DFT results

We ran optB88-vdW//rev-vdW-DF2 on the reaction AlH2(iPr-amd)* → AlH(iPr-amd)* + H* on Al/Ni-terminated NiAl(110) (iPr-amd: N,N'-diisopropylacetamidinate) (remark: this method puts whole depositions too far uphill) and found that its reaction energy (each species adsorbed separately) is -0.14 eV.
When a neutral missing molybdenum atom in molybdenum monophosphide (space group P-6m2, #187) is calculated with r2SCAN (remark: not checked against measurements), the formation energy (against bulk Mo) is 2.31 eV.